DFT results

Within r2SCAN, Y6In2CO (Fm-3m) is found to have an a-axis length of 9.682 Å.